Simulation summary

At the vdW-DF3-opt1 level, GaAuBi2 [R3m] shows a DOS within ~0.2 eV of E_F of 0.544 states/eV per atom and an average electron speed at the Fermi level of 5.854 10⁵ m/s. At the r²SCAN+rVV10 level, PdB [Cmcm] shows a DOS within ~0.2 eV of E_F of 0.339 states/eV per atom and an average electron speed at the Fermi level of 5.763 10⁵ m/s.